According to transition-state theory on r²SCAN+rVV10, (1-ethyl-1,4-cyclohexadiene)(ethylbenzene)ruthenium adsorbed on methylated amorphous SiO2 (a model of SiOCH), with 2.8 Si-CH3 and 1.4 OH per nm² (1.45 nm² cell, gas at 10 Pa) (remark: not checked against measurements; one patch of a glass that a learned potential made; the slab may have a lower form) has a log10 of the equilibrium fractional coverage of the molecular (non-dissociated) precursor state at 250 °C, ignoring its reactions of -6.7.